DFT results

Task: estimate the B2GP-PLYP-D3(BJ)//ωB97X-D3(BJ) result for the gas-phase dissociative ionization e⁻ + SnMe3(iPr) → SnMe2(iPr) + CH3⁺ + 2 e⁻ (remark: not checked against measurements).
Answer: thermodynamic threshold (T = 0 K) 12.69 eV

Q: What does rev-vdW-DF2//r2SCAN+rVV10 give for the reaction Ru(EtCp)2 → C14H17Ru* + H* (by C-H scission, on the surface's metal atoms; Ru(EtCp)2 = bis(ethylcyclopentadienyl)ruthenium) at a full inhibitor layer of N,N-dimethylaniline (bound by PhNMe2 → C8H10N* + ½ H2; 2.2 per nm²) on bare TiN(100) surface (1.78 nm² supercell) (remark: not checked against measurements)?
A: The reaction energy from the separated reactants to the adsorbed products is 1.90 eV.

Task: estimate the ωB97M-V//ωB97X-D3(BJ) result for OsS2⁺ formation from gaseous OsS3⁺ by neutral loss of S (remark: not checked against measurements).
Answer: dissociation energy at 0 K 3.95 eV

Q: What does r2SCAN+rVV10 give for Be-substituted m-phase ZrO2 (P21/c) with a Be cation fraction of 3.12% and a compensating O-vacancy fraction of 1.56% (epitaxial constraint: polar phase (111), biaxial strain 0%, orientation of lowest energy for this phase, 1 SQS, Zr31BeO63) (remark: not checked against measurements; the monoclinic phase is strongly distorted)?
A: The shortest cell edge in the pseudocubic setting is 5.109 angstrom, the median of the three pseudocubic lattice parameters is 5.178 angstrom and the largest of the three pseudocubic cell lengths is 5.367 angstrom.

Q: What does r2SCAN+rVV10//rev-vdW-DF2 give for the reaction MoH2Cp2* → MoHCp2* + H* on Si-terminated hexagonal MoSi2(10-11) (remark: the same calculation in rev-vdW-DF2 missed its lab check)?
A: The transition-state energy relative to the adsorbed reactant is 0.14 eV and the E_a,app (from the gas-phase reactant) is -1.19 eV.

Task: estimate the HSE06-D3(BJ)//r2SCAN+rVV10 result for the reaction O-H* + MoCl5 → O-MoCl4* + HCl at a full inhibitor layer of (dimethylamino)dimethyl(octyl)silane (bound by SiMe2(nOct)(NMe2) + H* → SiC10H23* + C2H7N; 2.7 per nm²), less one molecule per cell, on amorphous Al2O3 with 7.2 OH/nm² (1.11 nm² supercell) (remark: not checked against measurements; energies may be too low, as the slab itself rearranged; one patch of a glass that a learned potential made; the slab has a lower form).
Answer: apparent activation energy relative to the separated reactants -0.17 eV, energy barrier with respect to the adsorbed state 0.83 eV, ΔE_TS = E_TS(with inhibitor) − E_TS(without inhibitor), best site on each surface 1.27 eV, reaction energy from the separated reactants to the adsorbed products -0.95 eV and ΔE, separated reactants → separated products -1.17 eV

Task: estimate the CCSD(T)//ωB97X-D3(BJ) result for the gas-phase dissociative electron attachment e⁻ + La(SH)3 → La(SH)2⁻ + SH (remark: not checked against measurements; a ground state's spin is unsure).
Answer: thermodynamic threshold (T = 0 K) 2.60 eV

Task: estimate the PW6B95-D3(BJ)//ωB97X-D3(BJ) result for gas-phase protolytic ligand exchange between AlF3 and CH3CH(CH3)OH forming Al(CH3CH(CH3)O)F2 and HF.
Answer: heat of reaction ΔH at 298 K 36.8 kJ mol⁻¹

Q: What does optB86b-vdW on r2SCAN geometries give for an Al interstitial (Al_i) in tantalum carbide (space group Fm-3m) (remark: not checked against measurements)?
A: The dissolution energy of Al, referenced to bulk Al is 8.01 eV.

Q: What does rev-vdW-DF2//r2SCAN+rVV10 give for the reaction Ga* + 3 F* + 2 Ga(NMe2)3(g) → Ga vacancy + 3 GaF(NMe2)2(g) at a top Ga atom (originally bonded to 5 F) on GaF3(01-12) at its fivefold site (2.01 nm² surface cell) (remark: r2SCAN+rVV10 missed its lab check on which materials etch)?
A: The ΔE_overall per atom removed is 3.03 eV.

Q: What does ωB97X-D3(BJ) give for gaseous TiCl2(NMe2) (name: dichloro(dimethylamido)titanium)?
A: The stockholder (Hirshfeld) charge on Ti is 0.48 e, the per-atom Cl Hirshfeld charge is -0.22 e, the NMe₂ fragment Hirshfeld charge is -0.04 e, the Hirshfeld N_α − N_β for the Ti atom is 1.00, the per-atom Cl Hirshfeld spin population is 0.01 and the dimethylamido ligand spin population from Hirshfeld analysis is -0.02.

Q: What does HSE06 (partly with r2SCAN force constants) + T-matrix and Boltzmann transport give for substitutional vanadium on the Al site in zincblende aluminum arsenide (neutral defect with 2 unpaired electrons, concentration 1 × 10²⁰ cm⁻³) (remark: the same calculation in r2SCAN missed its lab check; leaves out scattering by the defect's spin or reorientation)?
A: The κ_L (300 K, defect mass perturbation only) is 81.2 W/(m·K) and the LTC at 300 K with the defect modelled solely by changes in interatomic force constants is 63.9 W/(m·K).

Task: estimate the r2SCAN+rVV10 result for a single NbOBr2 sheet adopting the NbOI2 crystal structure (biaxial strain of +4%, optimized from a polar starting geometry) (remark: not checked against measurements).
Answer: 2D stress along the metal-oxygen chain axis (positive if tensile) 3.23 N/m and 2D stress along the halogen-bridged axis (positive if tensile) 2.81 N/m

Q: What does HISS give for an O vacancy–NH complex near the amorphous SiO2/amorphous InGaZnO4 interface (model 2) (at a depth of 1.7 Å in amorphous SiO2 from interface 1) (remark: one site in one model; the passivant doesn't stay bonded at the defect; includes a wider rearrangement of the stack; the same calculation in HSE06 missed its lab check)?
A: The defect level (+3/+2) above E_V of a-InGaZnO4 is 1.15 eV.

Task: estimate the HSE06+rVV10 on r2SCAN+rVV10 geometries result for one titanium atom on an unsupported 1H-phase MoSe2 monolayer with one selenium vacancy on the upper side (remark: the same calculation in r2SCAN+rVV10 missed its lab check).
Answer: E_b at the lowest-energy site, relative to the free atom (positive = bound) 5.16 eV, penetration transition-state energy vs. free atom -1.59 eV, relative energy of the deepest site (zero: adatom on pristine sheet) -3.30 eV and energy relative to an adatom on the pristine sheet at the transition state for passing through 0.26 eV

Q: What does ωB97M-V//ωB97X-D3(BJ) give for the gas-phase bond fission of SiBr3I yielding SiBr3 + I (remark: not checked against measurements)?
A: The bond dissociation energy at 0 K is 2.93 eV.